According to PBEsol on HSE06 geometries, a fluorine–calcium defect pair (FN–CaGa) in wurtzite GaN [P6_3mc] (charge 0, spin 1/2, about C1 symmetry, nucleus: Ca with 1 F at 2.18 Å and 3 N at 2.21 to 2.24 Å, part of the defect, 3.12 Å from the atom with the most spin) (remark: this charge is never the stable one; the isotropic part lacks core polarization) has a ⁴³Ca Fermi-contact hyperfine constant of -21.7 MHz and an anisotropic ⁴³Ca hyperfine constant b (A∥ = a + 2b) of -2.83 MHz.